Calculated properties

Q: What does r²SCAN give for the (100) surface of La2RuZn4 in P4/nmm (7.1 Å film)?
A: The theoretical E$_{g}$ is 0.00 eV.

Q: What does HSE give for Ba2Sr2PBr5 in Immm?
A: The theoretical E$_{g}$ is 2.71 eV.

Task: estimate the HSEsol result for tetragonal Fe$_{4}$NiPt$_{3}$ in P4/mmm.
Answer: theoretical E$_{g}$ 0.00 eV

Q: What does r²SCAN give for the (001) surface of CoPd2 in Immm (4.0 Å film)?
A: The theoretical E$_{g}$ is 0.00 eV.

Task: estimate the GGA-PBEsol result for the rhombohedral Cs$_{5}$CuSb$_{2}$ (11$\bar{2}$0) surface in R$\bar{3}$m (6.3 Å slab).
Answer: theoretical E$_{g}$ 0.31 eV

Q: What does r²SCAN+D3(BJ) give for a sheet of VSn3S3Se5 in Pm (2 layers)?
A: The theoretical E$_{g}$ is 0.00 eV.

Q: What does Hartree-Fock give for triclinic Br$_{5}$Cl$_{3}$Ni$_{4}$ in P1?
A: The theoretical E$_{g}$ is 13.07 eV.

Task: estimate the HSE result for the (010) surface of CsSnSb in C2/m (8.9 Å film).
Answer: theoretical E$_{g}$ 0.75 eV

Task: estimate the r²SCAN result for the monoclinic In$_{3}$PSb$_{2}$ (010) surface in Cm (20.1 Å slab).
Answer: theoretical E$_{g}$ 0.55 eV

Task: estimate the HSE result for BaMgH4 in Cmcm.
Answer: theoretical E$_{g}$ 3.26 eV

Q: What does r²SCAN give for hexagonal Pt$_{5}$Sc in P6/mmm?
A: The theoretical E$_{g}$ is 0.00 eV.

Q: What does HSE give for tetragonal Ge$_{6}$MnNi$_{4}$ in I$\bar{4}$2m?
A: The theoretical E$_{g}$ is 0.00 eV.

Task: estimate the HISS result for Sc2Zn2O5 in P-3m1.
Answer: theoretical E$_{g}$ 5.26 eV

Task: estimate the HSE12 result for the (110) surface of Ag2HgGeS2Te2 in Fmm2 (12.0 Å film).
Answer: theoretical E$_{g}$ 2.11 eV

Task: estimate the r²SCAN result for monoclinic Cs$_{3}$Ga$_{2}$O$_{6}$Tl in C2/m.
Answer: theoretical E$_{g}$ 2.07 eV

Q: What does HSE give for the orthorhombic NiPTa (010) surface in Pnma (5.3 Å slab)?
A: The theoretical E$_{g}$ is 0.00 eV.